AlGaIn₄P₆ (No. 8), uniaxially strained by +3% along [100]
functional: DFT-PBEsol
lattice constant a: 18.22 Å
lattice constant b: 4.008 Å
lattice constant c: 8.025 Å
density: 4.321 g/cm³
mean distance to the nearest neighbour: 2.464 Å
shortest distance from P to its first shell of neighbours: 2.395 Å